Calculations on the V_{N}–C_{Si} pair in β-silicon nitride (on the N site with 3 Si neighbours at a mean 1.73 Å, net spin 0 μB at charge +3 and 1 μB at charge +2) with DD-r²SCAN (remark: one charge is never the lowest (negative U); the carrier changes its orbital on the way; from an extrapolated curve; such barriers missed their lab check, and real ones can be far lower) yield a classical barrier for electron capture at charge state +3 (configuration-coordinate diagram) of 1.14 eV.